Calculated properties

Task: estimate the r2SCAN+rVV10 on rescaled rev-vdW-DF2 geometries result for outward diffusion of H at the Ni-terminated δ-Ni2Si(100) surface (axes b < a < c, 1.9 H atoms/nm², from its most stable site up to 2.15 Å deep to that on the surface) (remark: not checked against measurements).
Answer: overall barrier (without zero-point energy) 0.21 eV

Task: estimate the DD-PBE0 result for amorphous indium gallium zinc oxide (In:Ga:Zn = 3:1:2 in atomic ratio) with interstitial hydrogen (site mean) (remark: a learned potential made the glass; not checked against measurements; leaves out levels buried in the valence band, so may be too shallow; some of its traps are shallow in r2SCAN, and may ionise in a larger cell).
Answer: filled Kohn-Sham defect level relative to the conduction band minimum (charge -1, as a hydroxyl beside two trapped electrons) -1.27 eV

Q: What does RPBE give for a vacancy of N in rock-salt ZrN (Fm-3m) (remark: not checked against measurements)?
A: The isotropic principal value of the elastic dipole (positive if it expands the crystal) is 0.5 eV.

Task: estimate the HISS result for a near-interface O vacancy with N incorporated in an amorphous Al2O3/bixbyite In2O3(001) stack (located in bixbyite-type In2O3 at a distance of 2.4 Å from interface 1) (remark: one site in one model; the same calculation in HSE06 missed its lab check).
Answer: transition level above valence band of bixbyite In2O3 (+3/0) 2.07 eV and transition level above valence band of bixbyite In2O3 (0/-1) 2.50 eV

Task: estimate the r2SCAN meta-GGA result for wurtzite AlN with Mg on 8.33% of the cation sites and Hf on 8.33% of the cation sites ((0001) film at -3% biaxial strain, one quasi-random Al40Mg4Hf4N48 cell, single domain) (remark: the same calculation in r2SCAN+rVV10 missed its lab check).
Answer: piezoelectric constant d33,f of a clamped film (along its normal) 3.23 pm/V

Q: What does LDA on r2SCAN geometries give for slip by 1/2[1-10] on (111) in BP (F-43m) (in the shuffle set) (remark: not checked against measurements)?
A: The unstable stacking fault energy (also relaxed sideways) is 3364 mJ/m².

Task: estimate the RPBE//rev-vdW-DF2 result for the loss of one H atom from adsorbed NH3 to the Ru(0001) surface, leaving NH2* and H*, at a CH2CHCHCH2 precoverage of 2.0 per nm² (surface cell area 1.02 nm²) (remark: not checked against measurements).
Answer: reaction energy (each species adsorbed separately) -0.21 eV

Q: What does r2SCAN+rVV10 give for the reaction Ru(dmbd)(CO)3 → Ru(dmbd)(CO)2* + CO* (dissociative adsorption; dmbd = 2,3-dimethylbutadiene) on bare Al(111) (1.10 nm² cell)?
A: The zero-point correction to the activation barrier (from the adsorbed state) is -0.05 eV, the zero-point correction to the transition-state energy (relative to the separated reactants) is -0.05 eV, the zero-point correction to the adsorption energy before reaction is -0.01 eV and the zero-point correction to the reaction energy (from the separated reactants to the product) is -0.07 eV.

Task: estimate the GGA-PBEsol result for polar orthorhombic Hf0.5Zr0.5O2 (space group Pca2_1) with 6.25% of the cations replaced by Ca and 12.5% by Nb (zero stress, one Hf13Zr13Nb4Ca2O64 SQS supercell, coherent switching path through the t-phase) (remark: not checked against measurements; the tetragonal structure is no minimum here, so the path may pass by others).
Answer: switching barrier 45.7 meV per formula unit, energy of the reversed state relative to the start, with the dopants left in place -15.5 meV per formula unit and spontaneous polarization (half the charge switched along c) 54.0 μC/cm²

Task: estimate the HSE06 + Boltzmann transport with a constant mean free path result for GaV2C MAX phase (r2SCAN-relaxed structure) (remark: the same calculation in r2SCAN missed its lab check).
Answer: apparent carrier density from the size of the mean Hall coefficient at 295 K 7.05 ×10²² cm⁻³ and Hall mobility at 295 K per nm of mean free path 0.734 cm²/(V s)

Q: What does rev-vdW-DF2 give for the splitting of surface-bound ZnCl into adsorbed zinc and chlorine atoms on Ir(111) (remark: this method puts whole depositions too far uphill)?
A: The reaction energy (each species adsorbed separately) is 0.18 eV.

Task: estimate the r2SCAN+SOC + Boltzmann transport with a constant mean free path result for hexagonal Bi2CuZr6 (P-62m) (r2SCAN-relaxed structure) (remark: the same calculation in r2SCAN missed its lab check; so anisotropic that a polycrystal's value can lie far from the mean).
Answer: ordinary weak-field Hall coefficient at 295 K (negative if electron-like) (field along a) 0.716 ×10⁻¹⁰ m³/C, ordinary weak-field Hall coefficient at 295 K (negative if electron-like) (field along c) 31.1 ×10⁻¹⁰ m³/C and ordinary weak-field Hall coefficient at 295 K (negative if electron-like) (averaged over directions) 10.8 ×10⁻¹⁰ m³/C

Task: estimate the RPBE//rev-vdW-DF2 result for the dissociation Al(C2H5)2(acac)* → Al(C2H5)2* + acac* on the Al/Co-terminated CoAl(110) surface (acac: acetylacetonate) (remark: this method puts whole depositions too far uphill; the program warned about an electronic state).
Answer: reaction energy (each species adsorbed separately) 0.24 eV

Q: What does CCSD(T)//ωB97X-D3(BJ) give for the gas-phase addition pathway from RuO4 + HCHO to RuO2(HCOO)(OH) (remark: not checked against measurements)?
A: The reaction enthalpy at 298 K is -232.2 kJ/mol.

Task: estimate the HSE06 on r2SCAN geometries result for As-doped Ge (Fd-3m, 8.1×10²⁰ cm⁻³, 1.85 at.% substitutional As) (periodic charge-neutral doping, pristine r2SCAN lattice constants, SOC not included, using the L-valley conduction band edge) (remark: not checked against measurements).
Answer: dopant scattering potential for electrons (rms matrix element times cell volume, between states 0.64 Å⁻¹ apart and 0.25 eV from the band edge) 72 eV Å³

Q: What does PBE0-D3(BJ)//ωB97X-D3(BJ) give for the gas-phase dissociative ionization e⁻ + Zn(OSiMe3) → Zn⁺ + OSiMe3 + 2 e⁻ (remark: not checked against measurements)?
A: The thermochemical threshold energy at 0 K is 11.23 eV.